Task: estimate the r2SCAN meta-GGA result for Y2Au2Zn2Hg [C2/m].
Answer: density of states within about 0.4 eV of the Fermi level 0.494 states/eV per atom and energy of mixing from Y2Au2Zn3 and Y2Au2Hg3 in the C2/m structure -17.19 meV/atom

Task: estimate the BEEF-vdW result for the (110) CoRuZrSc surface [F-43m] (4.5 Å slab).
Answer: work function 4.0 eV

Q: What does MACE-MPA-0 (machine-learned potential) give for GaCd<sub>2</sub>LiS<sub>4</sub> [I-42m]?
A: The bulk modulus is 44 GPa.

Q: What does r2SCAN+SOC give for the neutral point defect V<sub>Cu</sub> (site 3 of 5) in InCu<sub>10</sub>La [Pmmm] (cell size N<sub>atoms</sub> = 24)?
A: The density of states within about 0.4 eV of the Fermi level is 0.391 states/eV per atom.

Task: estimate the HSE06 hybrid DFT result for the (001) GaLaSe<sub>2</sub> surface [Cmcm] (8.4 Å slab).
Answer: electron affinity 3.8 eV

Task: estimate the optPBE-vdW result for Ga<sub>2</sub>ZnSr [Cmcm] (remark: doubtful: it includes the strain energy of another functional's geometry).
Answer: formation energy -0.4 eV per atom

Task: estimate the DFT (PBEsol) result for the point defect As<sub>O</sub> (site 1 of 4) in ZnBa<sub>2</sub>O<sub>3</sub> [C2/c] (on 1 of 12 sublattice sites).
Answer: substitution energy 4.8 eV

Q: What does DFT (PBEsol) give for MgAs<sub>2</sub>O<sub>6</sub> [P-31m]?
A: The theoretical smallest direct gap is 3.107 eV.